LuScGaAlO₆ (R3, #146); GGA-PBEsol; calculated energy band gap 4.19 eV